DFT results

HISS run on Lu3Sb2S (space group P-3m1) finished: calculated band gap = 0.00 eV
HSE12s run on ZnPbCdMgSe4 (space group I-4), under uniaxial strain of +2% in the [110] direction finished: calculated band gap = 1.86 eV
r²SCAN run on AlCuZn2 (space group Cmmm) finished: resistivity at 300 K = 6.2 μΩ cm
PET-OMat-S (machine-learned potential) run on Ga2ZnPd2Y (space group P-3m1) (remark: without LO-TO splitting) finished: highest zone-center phonon frequency = 200 cm⁻¹
PET-OMat-S (machine-learned potential) run on ordered Hg0.5Cd0.5Se (space group Pmc21) finished: volume = 30.4 Å³ per atom
PET-OMAD-S (machine-learned potential) run on WCrN2 (space group Pmm2) finished: bulk modulus = 341 GPa
r²SCAN run on Sr4Sb2O (space group I4mm), under uniaxial strain of +2% in the [001] direction finished: energy relative to the unstrained cell = 1.667 meV/atom, uniaxial stress, positive in tension = 0.891 GPa
r²SCAN run on CuPd2Hf (space group P4/mmm) finished: bulk modulus = 176 GPa
B3PW91 run on PtSr2H4 (space group I4/mmm) finished: volume = 14.9 Å³ per atom
LDA run on NiPtV6 (space group Pm-3) finished: volume = 12.6 Å³ per atom
r²SCAN run on Au2AsPO8 (space group C2) (remark: without LO-TO splitting) finished: highest zone-center phonon frequency = 1034 cm⁻¹
WC run on MgCd5S4Se2 (space group Cm) finished: hole mass (harmonic mean over directions) = 0.358 m_e